First-principles data

When the reaction Ru(EtCp)2 → Ru(EtCp)* + EtCp* (Ru(EtCp)2 = bis(ethylcyclopentadienyl)ruthenium) at a full inhibitor layer of butanethiol (bound by BuSH → C4H9S* + ½ H2; 6.1 per nm²), less one molecule per cell, on bare Co(0001) surface (1.47 nm² cell) is calculated with r2SCAN+rVV10 (remark: not checked against measurements; a structure isn't fully relaxed; a surface atom is drawn up, over an unknown barrier; an inhibitor lifts off the surface, over an unknown barrier; from a constrained structure, not a true saddle; includes a rearrangement of the surface; the inhibitors move aside, over an unknown barrier), the transition-state energy (relative to the separated reactants) is 4.39 eV, the activation barrier (from the adsorbed state) is 4.97 eV and the shift of the transition-state energy by the inhibitor (inhibited less uninhibited surface, each at its best site) is 5.00 eV. We ran vdW-DF2 on MeOH adsorbed on Mo(110), with half a layer of O in threefold hollows (2×1) (coverage 0.89 per nm², intact) and found that its shortest bond from adsorbate O to surface Mo is 2.59 Å. When the reaction SiH2* → SiH* + H* (decomposition of an adsorbed fragment; the group's H moves to a surface Ge atom that is two bonds from its site) bridging the two atoms of one dimer (Ge and Ge) on otherwise unpassivated Si(001)-(2×1) with Ge in the topmost layer (2.36 nm² cell) is calculated with HSE06-D3(BJ)//r2SCAN+rVV10 (remark: not checked against measurements; the path was followed in a higher electronic state), the reaction energy is 0.58 eV. We ran scalar-relativistic r2SCAN on an isolated pair of neutral H and Rb atoms (lowest electronic state found, the interaction energy over the bare nuclei's repulsion) (remark: not checked against measurements) and found that its screening function (0.05 Å apart) is 0.670, its screening function (0.07 Å apart) is 0.588, its screening function (0.1 Å apart) is 0.494, its screening function (0.125 Å apart) is 0.431, its screening function (0.15 Å apart) is 0.376 and its screening function (0.2 Å apart) is 0.289. When the gas-phase dissociative ionization e⁻ + Si(O)H → SiH⁺ + O + 2 e⁻ is calculated with PBE0-D3(BJ)//ωB97X-D3(BJ) (remark: not checked against measurements), the thermochemical threshold energy at 0 K is 13.98 eV. When the Fe–Au pair (neutral atoms, isolated) (lowest electronic state found, head-on collision, by centre-of-mass energy) is calculated with scalar-relativistic Hartree-Fock (remark: not checked against measurements), the distance of closest approach (at 1 eV) is 2.027 Å, the distance of closest approach (at 3 eV) is 1.891 Å, the distance of closest approach (at 10 eV) is 1.661 Å, the distance of closest approach (at 30 eV) is 1.413 Å, the distance of closest approach (at 100 eV) is 1.113 Å and the distance of closest approach (at 300 eV) is 0.871 Å. We ran r2SCAN+rVV10 on 1-hexene adsorbed on bare Ru(0001) surface (1.01 nm² cell) and found that its shortest distance from the molecule's C to the surface's Ru is 2.14 Å, its elongation of the molecule's most stretched C-C bond on adsorption is 10 % and its net Bader charge of the adsorbed molecule is -0.34 e. We ran DLPNO-CCSD(T)/CBS//B3LYP-D4 plus ωB97M-V/SMD solvation on the aqueous cleavage of the Si-C bond of Si(CH3)2(OH)-CH3 (a cluster model of a low-k organosilicate) by water (3 further explicit waters, in pure water, dissociative path) (remark: this method missed its lab check; the change with temperature is unreliable) and found that its log10 of the Eyring rate per bond in s⁻¹ (80 °C, in pure water) is -20.8 and its log10 of the Eyring rate per bond in s⁻¹ (160 °C, in pure water) is -16.2. We ran transition-state theory on HSE06-D3(BJ)//r2SCAN+rVV10 on the reaction Ru(chd)(CO)3 → RuC9H8O3(NH2)* (in which the surface's Si-N bond parts, with what it took from the surface in brackets; Ru(chd)(CO)3 = tricarbonyl(1,3-cyclohexadiene)ruthenium) at a full inhibitor layer of acetylacetone (enol) (bound by Hacac + NH2* → C5H7O2* + NH3; 3.4 per nm²), less one molecule per cell, on NH2/NH-terminated amorphous Si3N4 (4.3 NH2/nm², 4.3 NH/nm²) (1.16 nm² cell, gas at 10 Pa) (remark: not checked against measurements; a lower path may exist; its edge-sharing tetrahedra may be unusually reactive; one patch of a glass that a learned potential made; the slab has a lower form; with estimated vibrations) and found that its log10 of the rate constant of the reaction from the adsorbed state in s⁻¹ (250 °C) is -7.0. We ran HSE06 on r2SCAN+rVV10 geometries on a slab model of the cubic HfO2 (110) surface (Fm-3m, free-standing, 7 cation layers) (bare, held to its symmetry) (remark: not checked against measurements) and found that its energy of the crystal that it was cut from relative to the bulk monoclinic (P21/c) phase is 237.2 meV per cation. We ran DFT (PBEsol) on oxygen-vacancy-assisted migration of oxygen-site sulfur in α-quartz SiO2 (P3_221) (path: the lowest for long-range travel along one line, charge 0) (remark: a rival form or path lies close; not checked against measurements) and found that its migration volume (positive if pressure raises the barrier) is -2.9 Å³, its slope of the migration barrier with tensile biaxial strain in the (001) plane is 44 meV/%, its slope of the migration barrier with tensile strain under uniaxial stress along [100] (minimum over orientations) is -38 meV/% and its slope of the migration barrier with tensile strain under uniaxial stress along [100] (maximum over orientations) is 107 meV/%. When the aqueous half-reaction [MoOF2(OH)(H2O)2] + e⁻ ⇌ [MoF2(OH)3(H2O)]⁻ is calculated with r2SCAN-D4/SMD//B3LYP-D4 with no outer waters and a literature proton hydration energy (remark: the same calculation in ωB97M-V/SMD missed its lab check; the method's mean absolute error on like measurements is 0.26 V; a structure keeps a stray imaginary mode), the standard reduction potential vs SHE is -0.78 V. When the reaction Si-C + HF → Si-F + H-C of one molecule with one Si-C bond in hydrogenated amorphous silicon carbonitride (a-SiCN:H, 21 at.% H, Si46N32C26H28 cell) (at one 1.96 Å bond picked for a low transition state, with the attacked Si bonded to 1 N and 3 C, and the leaving C to 4 Si at angles of 85°, 110° and 132° to the bond) is calculated with r2SCAN+rVV10 (remark: this method missed its lab check on reaction energies; the glass is a bond-switching model; this glass's gap and easiest reactions may be those of defects), the reaction energy (from the free gas and the empty glass, negative if favourable) is -0.95 eV. We ran transition-state theory on HSE06-D3(BJ)//r2SCAN+rVV10 on Mo(CO)6 adsorbed on a full inhibitor layer of butyltrihydroxysilane (bound by Si(nBu)(OH)3 + OH* → SiC4H11O3* + H2O; 3.6 per nm²), less one molecule per cell, on a-Al2O3 slab with 7.2 surface OH per nm² (1.11 nm² cell, gas at 10 Pa) (remark: not checked against measurements; one patch of a glass that a learned potential made; the reference layer relaxed to a lower form; the slab has a lower form; with estimated vibrations) and found that its log10 of the equilibrium fractional coverage by the intact molecule, ignoring reactions (250 °C) is -5.9. When the Mo(CO)⁻ + C2H4⁺ ion-pair channel of gas-phase Mo(C2H4)(CO) under electron impact is calculated with CCSD(T)//ωB97X-D3(BJ) (remark: not checked against measurements; a ground state's spin is unsure), the thermochemical threshold energy at 0 K is 10.97 eV. When the reaction CH3NCH2* → CH3NCH* + H* on Al-terminated γ-TiAl(110) is calculated with RPBE//rev-vdW-DF2, the activation barrier from the adsorbed reactant is 0.42 eV and the energy of the transition state relative to the gas-phase reactant is -0.02 eV.